MoSi7C8 (P3m1) was studied in PBEsol, where its lattice constant a equals 3.085 Å and its lattice constant c equals 20.64 Å.
Sc substituting for Nd in NdP (Fm-3m) (1 in 16) was studied in PBEsol, where its lattice constant a equals 5.735 Å, its mean distance from the doped site to its 6 nearest neighbours equals 2.781 Å and its change in volume per atom equals -2.071 %.
triclinic HfW3C4 (P-1) was studied in r2SCAN, where its lattice constant a equals 3.112 Å, its lattice constant b equals 5.398 Å and its lattice constant c equals 5.473 Å.
Mg incorporated on the Cu sublattice in trigonal LaCuCdAs2 (P3m1) (site fraction 1/6) was studied in r2SCAN, where its lattice constant a equals 4.295 Å, its lattice constant c equals 7.380 Å, its mean distance from the doped site to its 3 nearest neighbours equals 2.685 Å and its change in volume per atom equals 1.368 %.
Within HSE06, tetragonal CaLa2ThN4 (I4/mmm) is found to have a lattice constant a of 5.136 Å, a lattice constant c of 10.68 Å, a density of 7.144 g/cm³, a mean distance to the nearest neighbour of 2.510 Å and a shortest distance between two atoms of 2.403 Å.
TiPt2Cu (P4/mmm) was studied in r2SCAN, where its lattice constant a equals 3.242 Å and its lattice constant c equals 5.511 Å.
Within r2SCAN+D3(BJ), As substituting for Sb (next to 3 Se and 3 Te) in Sb2Se2Te (R3m) (1 in 14) is found to have a lattice constant a of 4.098 Å, a mean distance from the doped site to its 6 nearest neighbours of 2.932 Å and a change in volume per atom of -0.781 %.
Within r2SCAN, Sb incorporated on the Pb sublattice (next to 3 S and 3 Se) in monoclinic Pb5S2Se2Te (Cm) (site fraction 1/15) is found to have a lattice constant a of 7.636 Å, a lattice constant b of 4.379 Å, a lattice constant c of 17.70 Å, a mean distance from the doped site to its 6 nearest neighbours of 2.909 Å and a change in volume per atom of -0.019 %.
Within r2SCAN, monoclinic CaAs2 (P21/m) is found to have a lattice constant a of 4.428 Å, a lattice constant b of 3.771 Å, a lattice constant c of 8.422 Å, a density of 4.537 g/cm³, a mean distance to the nearest neighbour of 2.692 Å and a β of the conventional cell of 98.72 °.
Within r2SCAN, Bi incorporated on the Ge sublattice (next to 4 Si) in orthorhombic SiGe (Imm2) (site fraction 1/16) is found to have a lattice constant a of 7.907 Å, a lattice constant b of 7.903 Å, a lattice constant c of 11.15 Å, a mean distance from the doped site to its 4 nearest neighbours of 2.643 Å and a change in volume per atom of 2.126 %.
Within r2SCAN, Zr incorporated on the Ca sublattice in tetragonal CaRuNiSi2 (I-4m2) (site fraction 1/5) is found to have a lattice constant a of 3.946 Å, a lattice constant c of 9.986 Å, a mean distance from the doped site to its 16 nearest neighbours of 3.101 Å and a change in volume per atom of -2.247 %.
rhombohedral Ba2SrTeO6 (R-3) was studied in r2SCAN, where its lattice constant a equals 6.113 Å and its lattice constant c equals 14.74 Å.
hexagonal Hf3Au2CuAl3 (P-62m) was studied in r2SCAN, where its lattice constant a equals 6.736 Å, its lattice constant c equals 4.011 Å, its density equals 11.32 g/cm³, its mean distance to the nearest neighbour equals 2.644 Å and its shortest distance between two atoms equals 2.573 Å.
Pb incorporated on the Nb sublattice in Cr3Si-type Nb3Pt (dopant: Pb, 4.17%) was studied in r2SCAN, where its lattice constant a equals 5.189 Å, its mean distance from the doped site to its 14 nearest neighbours equals 3.063 Å and its change in volume per atom equals 1.032 %.
Within HSE06, C incorporated on the O sublattice (next to 2 Ga and 1 Ta) in wolframite-type GaTaO4 (dopant: C, 12.5%) is found to have a lattice constant a of 4.543 Å, a lattice constant b of 5.782 Å, a lattice constant c of 5.118 Å, a mean distance from the doped site to its 3 nearest neighbours of 1.857 Å and a change in volume per atom of 5.277 %.
tetragonal RhNiP (P4/nmm) was studied in r2SCAN, where its lattice constant a equals 3.491 Å, its lattice constant c equals 5.831 Å, its density equals 8.998 g/cm³, its mean distance to the nearest neighbour equals 2.251 Å and its shortest distance between two atoms equals 2.244 Å.
Within r2SCAN, orthorhombic Sc4As3Se (Cmmm) is found to have a lattice constant a of 7.744 Å, a lattice constant b of 10.93 Å and a lattice constant c of 3.866 Å.
Zn substituting for Nb (5-fold site) in gamma-Nb4N3 (I4/mmm) (1 in 20) was studied in r2SCAN, where its lattice constant a equals 4.390 Å, its lattice constant c equals 8.619 Å, its mean distance from the doped site to its 5 nearest neighbours equals 2.345 Å and its change in volume per atom equals -0.206 %.
Within r2SCAN, tetragonal Ag3Al5 (P4mm) is found to have a lattice constant a of 2.875 Å and a lattice constant c of 15.76 Å.
Within r2SCAN, WTi2VC4 (R3m) is found to have a lattice constant a of 3.033 Å, a lattice constant c of 29.75 Å, a density of 7.959 g/cm³, a mean distance to the nearest neighbour of 2.136 Å and a shortest distance between two atoms of 2.105 Å.
Co incorporated on the Pt sublattice in tetragonal Ti2Pt (I4/mmm) (site fraction 1/9) was studied in r2SCAN, where its lattice constant a equals 3.126 Å, its lattice constant c equals 9.630 Å, its mean distance from the doped site to its 8 nearest neighbours equals 2.678 Å and its change in volume per atom equals -1.116 %.
Within r2SCAN, Hf6Fe5Ni (Immm) is found to have a lattice constant a of 4.434 Å, a lattice constant b of 6.239 Å and a lattice constant c of 13.29 Å.
Within r2SCAN, La substituting for Nb in fergusonite YNbO4 (C2/c) (1 in 4) is found to have a lattice constant a of 7.430 Å, a lattice constant b of 11.08 Å, a lattice constant c of 5.317 Å, a mean distance from the doped site to its 4 nearest neighbours of 2.336 Å and a change in volume per atom of 4.332 %.
S incorporated on the O sublattice (site 1 of 4) in monoclinic HfVO4 (C2/m) (site fraction 1/24) was studied in r2SCAN, where its lattice constant a equals 13.03 Å, its lattice constant b equals 3.819 Å, its lattice constant c equals 6.665 Å, its mean distance from the doped site to its 3 nearest neighbours equals 2.427 Å and its change in volume per atom equals 1.140 %.
Cr incorporated on the Ti sublattice (site 1 of 2) in hexagonal BaTiO3 (P63/mmc) (site fraction 1/6) was studied in r2SCAN, where its lattice constant a equals 5.711 Å, its lattice constant c equals 13.91 Å, its mean distance from the doped site to its 6 nearest neighbours equals 1.956 Å and its change in volume per atom equals -1.121 %.
Si incorporated on the P sublattice in a sheet of YPSe4 (site fraction 1/6) was studied in r2SCAN, where its lattice constant a equals 6.692 Å, its lattice constant b equals 6.875 Å, its height between the outermost atoms equals 5.544 Å, its mean distance from the doped site to its 4 nearest neighbours equals 2.271 Å and its change in area per atom equals -0.399 %.
Within r2SCAN, trigonal CsFeGaF6 (P312) is found to have a lattice constant a of 5.386 Å and a lattice constant c of 6.449 Å.
trigonal MgSc2Pd3 (P-3m1) was studied in r2SCAN, where its lattice constant a equals 4.611 Å, its lattice constant c equals 11.24 Å, its density equals 6.952 g/cm³, its mean distance to the nearest neighbour equals 2.786 Å and its shortest distance between two atoms equals 2.766 Å.
Cr incorporated on the Cu sublattice in L12 PdCu3 (Pm-3m) (site fraction 1/24) was studied in r2SCAN, where its lattice constant a equals 3.682 Å, its mean distance from the doped site to its 12 nearest neighbours equals 2.630 Å and its change in volume per atom equals 0.846 %.
Sb incorporated on the As sublattice (next to 6 Os and 3 Zr) in trigonal ZrOsAs (P31m) (site fraction 1/9) was studied in r2SCAN, where its lattice constant a equals 6.587 Å, its lattice constant c equals 4.036 Å, its mean distance from the doped site to its 9 nearest neighbours equals 2.739 Å and its change in volume per atom equals 1.906 %.
Ba3SrPt (R-3m) was studied in PBEsol, where its lattice constant a equals 8.779 Å and its lattice constant c equals 10.74 Å.
Within r2SCAN, Zn substituting for Pd (14-fold site) in Pd5AuIn3 (P63/mcm) (1 in 20) is found to have a lattice constant a of 7.914 Å, a lattice constant c of 5.618 Å, a mean distance from the doped site to its 14 nearest neighbours of 2.929 Å and a change in volume per atom of -0.395 %.